When N at a vacancy trap site in Zr (space group P6₃/mmc) (N coordination: 5 Zr, incl. E_f(vacancy), N source: N₂ gas) is calculated with r2SCAN (remark: not checked against measurements; a site further from the vacancy may bind it more), the solution energy (without zero-point energy) is -1.33 eV and the solution energy (with zero-point energy) is -1.32 eV. We ran HSE06 on r²SCAN geometries on Cu interstitial in a-LaAlO₃ (total charge +1, E_F halfway between the band edges, sample mean over cells with the metal at each cell's lowest-energy site) (remark: not checked against measurements; a learned potential made the glass) and found that its solution energy (against a free Cu atom) is -2.36 eV. We ran DD-PBE0 on r²SCAN geometries on an extra Al atom in amorphous LaAlO3 (charge +3, Fermi level at mid-gap, mean over cells' lowest sites) (remark: not checked against measurements; a learned potential made the glass) and found that its solution energy (against a free Al atom) is -7.44 eV. We ran r2SCAN on O bound to the Ti vacancy in TiN (space group Fm3̄m) (vacancy creation plus O insertion beside 3 Ti and 4 N, H₂O dissociating to supply O and give off H₂, removed Ti at the pure element's chemical potential) (remark: not checked against measurements) and found that its solution energy (without zero-point energy) is 6.73 eV and its solution energy (with zero-point energy) is 6.53 eV. We ran PBEsol on r²SCAN geometries on Co on Cu's site in Cu (space group Fm-3m) (remark: not checked against measurements) and found that its solution energy (against bulk Co) is 0.70 eV. When one N2 molecule in hydrogenated amorphous silicon carbide (SiC:H) with 42% H (modelled as Si40C44H60) (at one cell's lowest site, centred 2.3 Å from the nearest atom of the undisturbed glass, closest contact N to H 2.43 Å) is calculated with r²SCAN+rVV10 (remark: not checked against measurements; the glass is a bond-switching model), the solution energy (from the free gas, negative if bound) is 0.01 eV and the zero-point correction to the solution energy is 0.04 eV. When O trapped at a vacancy of Al in Al3Sc (space group Pm-3m) (O next to 3 Al and 2 Sc, including the vacancy's formation, O taken from O2 gas, removed Al referred to the pure element) is calculated with RPBE on rescaled r²SCAN geometries (remark: not checked against measurements), the solution energy (without zero-point energy) is -1.46 eV and the solution energy (with zero-point energy from r2SCAN) is -1.44 eV. We ran rev-vdW-DF2 on r²SCAN+rVV10 geometries on one H2 molecule in hydrogenated amorphous silicon, with 10% H (modelled as H12Si108) (at one cell's lowest site, centred 2.29 Å from the nearest atom of the undisturbed glass, closest contact H to H 2.27 Å) (remark: not checked against measurements; a learned potential made the glass) and found that its solution energy (from the free gas, negative if bound) is -0.01 eV. When an extra Co atom in hydrogenated amorphous silicon carbonitride (SiCN:H) with 39% H (charge +3, Fermi level at mid-gap, mean over cells' lowest sites) is calculated with DD-PBE0 on r²SCAN geometries (remark: not checked against measurements; the glass is a bond-switching model; charge or spin leaves the guest in some cells; an electronic state is unsure; the glass settled further in some cells; this method may prefer other sites), the solution energy (against a free Co atom) is 3.30 eV. We ran DD-PBE0 on r²SCAN geometries on interstitial Mg in Si-rich a-SiN:H (13 at.% H) (total charge +2, E_F halfway between the band edges, sample mean over cells with the metal at each cell's lowest-energy site) (remark: not checked against measurements; the glass is a bond-switching model) and found that its solution energy (against a free Mg atom) is -0.82 eV. We ran PBEsol on r²SCAN geometries on a Mn interstitial defect in HfN (space group Fm3̄m) (remark: not checked against measurements) and found that its solution energy (against bulk Mn) is 7.35 eV. We ran optB86b-vdW on r²SCAN geometries on interstitial W in TiSi2 (space group Fddd) (remark: not checked against measurements; it pushes an atom of Ti off its site) and found that its solution energy (against bulk W) is 3.13 eV.